Computed values

Calculations on an O atom (bonded to 4 In; 3.26 Å from the defect) at interstitial H (charge +1; as a hydroxyl; nearest metals In at 2.7 Å, In at 2.8 Å, Zn at 2.9 Å, Zn at 2.9 Å and Ga at 3.1 Å) in amorphous In-Ga-Zn oxide (In:Ga:Zn = 1:1:2) with r2SCAN (remark: not checked against measurements; a learned potential made the glass; without the cell's charged background, about 0.2 eV higher per unit of positive charge; with the core hole its sign may differ) yield an initial-state O 1s core-level shift (CLS) from the mean O binding energy in the defect-free film of -0.43 eV and an initial-state chemical shift of the O 1s XPS binding energy from the same atom's defect-free value of -0.34 eV.